With harmonic transition-state theory on rev-vdW-DF2, we obtain for the elementary step C2* → 2C* on the (111) facet of Cu (remark: this method missed its lab check on barriers; only an estimate, as no saddle converged) a decadic logarithm of the forward rate coefficient in s⁻¹ at 200 °C of -20.3, a decadic logarithm of the forward rate coefficient in s⁻¹ at 300 °C of -14.5 and a decadic logarithm of the forward rate coefficient in s⁻¹ at 400 °C of -10.4.
Calculations on aqueous-phase scission of the gallium–arsenic bond in Ga(OH)₂(H₂O)-AsH₂ (a molecular model for GaAs) by HCl (3 additional explicit water molecules, 1 M preassociated etchant, direct pathway without adduct formation) with ωB97M-V/C-PCM//B3LYP-D4 (remark: this method missed its lab check; the change with temperature is unreliable; a lower path may exist; the metal has fewer neighbors than in many solids, so may react far more easily than its film; the metal may hold too few waters; ωB97M-V's barriers on metals are below measured ones) yield a log10 of the Eyring rate constant per bond (s⁻¹) at 80 °C and 1 M preassociated etchant of -2.4.
Calculations on 4H-CdSnO₃ (fully relaxed) with r2SCAN+rVV10 (remark: not checked against measurements; the 4H hexagonal cell's phonons weren't tested) yield an energy relative to perovskite of 400.6 meV per formula unit.
With optB88-vdW//rev-vdW-DF2, we obtain for HCOO adsorbed on Ir(111) already carrying 11.6 F adatoms per square nanometre (in-plane cell area 1.03 nm²) (remark: the same calculation in rev-vdW-DF2 missed its lab check on clean surfaces) an E_f [H₂O(g)/CH₄(g)/H₂(g) reference] of 0.46 eV and a shift in adsorption energy vs. the clean surface (positive if weaker) of -0.53 eV.
Calculations on N₂H₄* + I* -> NH₂NH* + HI* on Mo (111) with RPBE//rev-vdW-DF2 (remark: not checked against measurements) yield a reaction energy for separately adsorbed reactants and products of 1.40 eV.
Calculations on the reaction BH3(g) + H* → BH2* + H2(g) (exchange with a surface group; the two bonds swap partners) at a surface Si atom on H-covered Si(001)-2×1, with one Ge atom just under the site (2.36 nm² cell) with r2SCAN+rVV10 (remark: other bonds change too) yield a zero-point correction to ΔE_rxn, from the separated reactants to the separated products of -0.09 eV.
Calculations on N in place of O at the 180° domain wall on (010) in polar orthorhombic (Pca21) Hf0.5Zr0.5O2 (with the tetragonal pattern reversed and the polar layers in register, which is locally Pbca, cations ordered in planes that alternate along c, at +1% biaxial strain across the polar axis, charge -1, defect at (0.25, 0.25, 0.25) of the non-polar parent's cell, 4-fold O site, one defect per 53 Å² of wall, wall moving with oxygen crossing the cation plane) with r2SCAN+rVV10 (remark: not checked against measurements) yield a domain-wall motion barrier without the defect, for the same wall area of 0.780 eV.
With RPBE on r2SCAN+rVV10 geometries, we obtain for one Y atom on free-standing monolayer 1H-MoS2 with two neighbouring S vacancies in the upper face (remark: the same calculation in r2SCAN+rVV10 missed its lab check; the top is a crossing of two electronic states) a saddle-point energy for passing through, measured from the free-atom limit of 0.03 eV and an energy of the penetration transition state referenced to the adatom on the pristine sheet of 1.83 eV.